Computed values

| Formula | System | Functional | Remark | Result |
|---|---|---|---|---|
| initially clean rutile TiO2(110) with 7.8 adsorbed HBr molecules per nm² | reaction HBr(g) → HBr(surface, split or whole), lateral cell area of 1.15 nm² | HSE06//r²SCAN+rVV10 | not checked against measurements; a rebuilt layer, which a real surface needn't reach; sensitive to the slab's thickness | average reaction energy from zero to this coverage -0.51 eV; mean ΔE_rxn from 5.2 nm⁻² up to this coverage -0.01 eV |
| Br-covered GaAs(110) at a coverage of 8.9 Br atoms/nm², starting from the clean surface | reaction Br(g) → Br(surface), lateral cell area of 1.35 nm² | rev-vdW-DF2//r²SCAN+rVV10 | r2SCAN+rVV10 missed its lab check on metals; a rebuilt layer, which a real surface needn't reach | average reaction energy from zero to this coverage -2.63 eV |
| pristine rutile GeO2(110) after substitution of 2 Br for each of 2.8 O/nm² | reaction O(surface) + 2 HBr(g) → 2 Br(surface) + H2O(g), lateral cell area of 1.07 nm² | r²SCAN+rVV10 | not checked against measurements; sensitive to the slab's thickness | average reaction energy from zero to this coverage -1.10 eV; mean ΔE_rxn from 1.9 nm⁻² up to this coverage -0.70 eV |
| initially bare Al(100), after adsorbing 3.1 I per nm² | reaction I(g) → I(surface), 1.27 nm² cell | RPBE//r²SCAN+rVV10 | r2SCAN+rVV10 missed its lab check; a rebuilt layer, which a real surface needn't reach | average reaction energy from zero to this coverage -2.13 eV |
| initially clean Rh(111) after adsorption of 5.4 Br atoms per nm² | reaction Br(g) → Br(surface), lateral cell area of 0.75 nm² | r²SCAN+rVV10 | this method missed its lab check; r2SCAN+rVV10's magnetism here may be an artefact | average reaction energy from zero to this coverage -3.54 eV |
| initially bare monoclinic WO3 (001) surface after exchanging 5.5 O nm⁻² for 2 Br apiece | reaction O(surface) + 2 HBr(g) → 2 Br(surface) + H2O(g), lateral cell area of 1.08 nm² | rev-vdW-DF2//r²SCAN+rVV10 | not checked against measurements; a rebuilt layer, which a real surface needn't reach | average reaction energy from zero to this coverage -0.24 eV; mean ΔE_rxn from 3.7 nm⁻² up to this coverage 0.80 eV |
| Ge(100)-(2×1) with each dimer capped by two H, one per atom, plus 18.8 adsorbed O per nm² | reaction H2O(g) → O(surface) + H2(g), lateral cell area of 1.28 nm² | r²SCAN+rVV10 | this method missed its lab check on metals; a rebuilt layer, which a real surface needn't reach | average reaction energy from zero to this coverage -0.22 eV |
| hydroxylated tetragonal SrTiO3(001) surface with SrO termination in reconstructed form, carrying OH that bridge two Sr and lattice OH, after 0.8 OH per nm² were exchanged for Br | reaction OH(surface) + HBr(g) → Br(surface) + H2O(g), lateral cell area of 1.21 nm² | HSE06//r²SCAN+rVV10 | not checked against measurements | average reaction energy from zero to this coverage -1.28 eV |
| 4H-SiC(000-1) terminated by one H per top-layer C atom, after adsorption of 2.0 H nm⁻² | reaction 1/2 H2(g) → H(surface), lateral cell area of 0.98 nm² | HSE06//r²SCAN+rVV10 | r2SCAN+rVV10 missed its lab check on metals; a rebuilt layer, which a real surface needn't reach; on the hexagonally stacked one of this polytype's two terraces | average reaction energy from zero to this coverage 0.36 eV |
| OH-capped Si(111) with 7.8 OH per nm² swapped for F (one OH on every top Si before exchange) | reaction OH(surface) + 1/2 F2(g) → F(surface) + 1/2 O2(g) + 1/2 H2(g), lateral cell area of 1.15 nm² | RPBE//r²SCAN+rVV10 | r2SCAN+rVV10 missed its lab check on metals | average reaction energy from zero to this coverage -0.69 eV |
| O-covered InP(110) at a coverage of 24.5 O atoms/nm², starting from the clean surface | reaction 1/2 O2(g) → O(surface), lateral cell area of 1.47 nm² | r²SCAN+rVV10 | this method missed its lab check on metals; a rebuilt layer, which a real surface needn't reach | average reaction energy from zero to this coverage -3.11 eV; mean ΔE_rxn from 16.3 nm⁻² up to this coverage -3.05 eV |
| initially clean Ag(111) after adsorption of 10.4 S atoms per nm² | reaction S(g) → S(surface), lateral cell area of 0.86 nm² | rev-vdW-DF2//r²SCAN+rVV10 | r2SCAN+rVV10 missed its lab check; a rebuilt layer, which a real surface needn't reach | average reaction energy from zero to this coverage -3.53 eV |
| Cl-covered GaN(10-10) at a coverage of 2.0 Cl atoms/nm², starting from the clean surface | reaction 1/2 Cl2(g) → Cl(surface), lateral cell area of 0.99 nm² | r²SCAN+rVV10 | not checked against measurements | average reaction energy from zero to this coverage -1.75 eV |
| O-covered ZrN(100) at a coverage of 28.6 O atoms/nm², starting from the clean surface | reaction 1/2 O2(g) → O(surface), lateral cell area of 0.84 nm² | RPBE//r²SCAN+rVV10 | not checked against measurements; a rebuilt layer, which a real surface needn't reach; its electronic state is in doubt; the slab may be too thin | average reaction energy from zero to this coverage -2.83 eV; mean ΔE_rxn from 19.1 nm⁻² up to this coverage -2.42 eV |
| initially bare Si0.5Ge0.5(100)-p(2×2) with buckled dimers after adsorption of 1.6 Cl per nm² | reaction HCl(g) → Cl(surface) + 1/2 H2(g), lateral cell area of 1.23 nm² | HSE06//r²SCAN+rVV10 | r2SCAN+rVV10 missed its lab check on metals; one random arrangement of the alloy | average reaction energy from zero to this coverage -1.40 eV |
| cubic-phase TaN (100) surface, bare before adsorption, with 1.3 × 10¹⁴ H atoms/cm² adsorbed | reaction 1/2 H2(g) → H(surface), lateral cell area of 0.77 nm² | RPBE//r²SCAN+rVV10 | not checked against measurements; the starting surface has a lower form | average reaction energy from zero to this coverage -0.25 eV |